{"formula": "B3SbP4", "sg": "P-4m2", "case": "on the lattice of B3AlP4", "xc": "DFT (PBE)", "density of states within about 0.2 eV of the Fermi level [states/eV per atom]": 0.379}
{"formula": "Bi2Te2ClI", "sg": "P3m1", "xc": "PET-OMAD-S+D3(BJ) (machine-learned potential)", "elastic constant C44 [GPa]": 16.40, "Poisson's ratio (Hill average)": 0.304}
{"formula": "Nb2CSi", "sg": "Pmmn", "case": "on the lattice of Zr2CSi", "xc": "r2SCAN meta-GGA", "density of states within about 0.2 eV of the Fermi level [states/eV per atom]": 0.501}
{"formula": "VNbTaN3", "sg": "P-6", "case": "+2% biaxial strain in the (11-20) plane", "xc": "PET-OMat-S (machine-learned potential)", "volume [Å³/atom]": 11.2}
{"formula": "Pd2GeSi", "sg": "P4mm", "case": "+1.5% shear strain between [110] and [001]", "xc": "SevenNet-0 (machine-learned potential)", "energy relative to the unstrained cell [meV/atom]": -0.489, "shear stress [GPa]": -0.559}
{"formula": "LaYNb2O8", "sg": "C2", "case": "-0.5% uniaxial strain along [010]", "xc": "MACE-MPA-0 (machine-learned potential)", "volume [Å³/atom]": 13.5}
{"formula": "In2GaAlS6", "sg": "R3", "xc": "RPBE", "electron effective mass [m_e]": 0.08}
{"formula": "Ni2HfSi2", "sg": "I4/mmm", "xc": "r2SCAN+rVV10", "volume [Å³/atom]": 13.2}